- amorphous ternary oxide containing indium and zinc in a mole ratio of 1 to 3, Zn atom (neighbours O at 1.95, 1.97 and 2.07 Å; H at 1.71 Å; nearest metal Zn at 2.94 Å; 1.71 Å from the defect) at an O vacancy holding two H (charge 0; as two H on metals; the missing O was bonded to 3 In and 1 Zn; nearest metals In at 2.1 Å, Zn at 2.1 Å, In at 2.2 Å, In at 2.6 Å and Zn at 2.9 Å): LAK ΔSCF on r²SCAN geometries (remark: not checked against measurements; a learned potential made the glass) Zn 2p chemical shift in binding energy, referenced to the average of all Zn sites in the defect-free film 0.08 eV
- regular O atom near the interface of amorphous SiO2 on β-Ga2O3(-201), 3.1 Å into the amorphous SiO2 from interface 2, total charge +1, reaction: O-H → H on another O, sought towards the channel's middle: hybrid DFT (HSE06) (remark: one path at one site in one model; not checked against measurements) Ea,fwd 0.34 eV, ETS − EFS 1.05 eV, reaction energy -0.71 eV